With PBEsol+DMFT, we obtain for a Mn dopant on a Ru site (site 6 of 6) in Co3 Ir1 Ru3 (space group No. 156) (dopant: Mn, 16.7%) a largest long-lived d-shell local moment in the paramagnetic state of 0.895 μB and a largest instantaneous d-electron local moment of 2.286 μB. Calculations on a (110) film of Rb2TeO2F4 (about 10 Å thick ({10-10} on the underlying hexagonal axes), with K for the outermost Rb) with TASK yield an electron affinity χ of 1.8 eV. Calculations on Au1 Ca1 Ga1 (space group No. 12) with HSEsol yield a computed band-gap energy of 0.0 eV. Calculations on Pt6 V1 Zr1 (space group No. 123) with PBEsol yield a density of states N(E) averaged over approximately E_F ± 0.4 eV of 0.732 states/eV per atom, a spin polarisation in the vicinity of the Fermi level of 63.22 % and a maximum local spin moment of 1.375 μB.